Calculated properties

rutile SnO2 in P42/mnm, Au substituting for Sn, 12.5% Au
functional: DD-PBE0
remark: doubtful: a missing or small moment may come from starting with too little spin, or none
computed width of the largest electronic gap close to E_F: 1.317 eV
computed HOMO-LUMO gap: 0.000 eV
cell spin magnetic moment: 0.000 μ_B
largest local magnetic moment (spin contribution): 0.000 μ_B
experiment: undoped SnO2 (rutile, P42/mnm): band gap = 3.7 eV

triclinic Br₂I₂Zr in No. 2, neutral V_Br, calculated in a cell of 30 atoms
functional: vdW-DF2
computed width of the largest electronic gap close to E_F: 1.246 eV
computed HOMO-LUMO gap: 0.508 eV